Task: estimate the r2SCAN, with independent particles result for Sr$_{3}$Ni$_{2}$O$_{5}$ [Immm] (gap: HSE06, wavelength: 450, period: 181, width: 54, height: 272).
Answer: index of refraction of the film at 450 nm 2.05 and k (film, λ = 450 nm) 0.45